Calculated properties

With r²SCAN, we obtain for VIr2Pt (Ama2) a plasma frequency of 3.90 eV, a rms Fermi velocity of 3.58 ×10⁵ m/s, a resistivity times mean free path of 13.1 ×10⁻¹⁶ Ω m², a lowest plasma frequency of 3.44 eV, a highest plasma frequency of 4.19 eV and a resistivity times mean free path along best axis of 11.7 ×10⁻¹⁶ Ω m².

Calculations on Mg8Rh4B (Fd-3m) with r²SCAN yield a plasma frequency of 3.64 eV, a rms Fermi velocity of 4.61 ×10⁵ m/s and a resistivity times mean free path of 18.7 ×10⁻¹⁶ Ω m².